Simulation summary

Calculations on ScSbO4 in No. 15 with r2SCAN yield a convex hull distance ΔE_hull of 69 meV per atom, a cohesion energy of 5.48 eV atom⁻¹, a theoretical density of 5.69 g/cm^3 and an E_form (SOC) of -2.480 eV atom⁻¹.